Computed values

formula	space group	system	method	V_0 (PBEsol) [Å^3/atom]	PBEsol formation enthalpy ΔH_f at 0 K [eV atom⁻¹]
Hf3SiC2	P63/mmc	compare: mixture	PBEsol	14.23	-0.926
PbMg2O4	P4122	compare: structure	PBEsol	12.30	-1.954